Calculated properties

r2SCAN+rVV10 with HSE06 band edges gives the hexagonal WSe2(0001)/trigonal HfS2(0001) heterojunction a valence band offset ΔE_v (positive if lower in HfS2) of 1.72 eV and a conduction band offset ΔE_c (positive if lower in HfS2) of 1.29 eV.
r2SCAN+rVV10 with HSE06 band edges predicts that I41/amd GdVO4(110) on 4H SiC(10-10) (remark: 4f levels left out) has a valence band offset ΔE_v (positive if lower in SiC) of -2.85 eV and a conduction band offset ΔE_c (positive if lower in SiC) of -1.54 eV.